Computed values

Calculations on Beᵢ migration in cubic W (Pm3̄n) with PBEsol on r2SCAN geometries (remark: the same calculation in r2SCAN missed its lab check) yield a highest saddle-point energy relative to the substitutional solute of 2.95 eV.

With optB86b-vdW on r2SCAN geometries, we obtain for Rhᵢ migration in tetragonal Ta (P4₂/mnm) (remark: the same calculation in r2SCAN missed its lab check) a highest saddle-point energy relative to the substitutional solute of 4.32 eV.

Calculations on Zn migration by the interstitial mechanism in Ti (P63/mmc) with r²SCAN (remark: this method missed its lab check) yield a highest saddle-point energy relative to the substitutional solute of 2.74 eV.